rSCAN predicts that TaB (Cmcm) has a density of states within about 0.2 eV of the Fermi level of 0.203 states/eV per atom and a mean Fermi velocity of 6.690 10⁵ m/s.
r2SCAN predicts that Zr₂Cu₂GeSiSb₂ (P4̄m2, #115) has a density of 7.316 g/cm³, a mean distance to the nearest neighbour of 2.714 Å, a lattice constant a of 3.835 Å, a lattice constant c of 10.09 Å and a mean distance from the Sb site to its 8 nearest neighbours of 2.785 Å.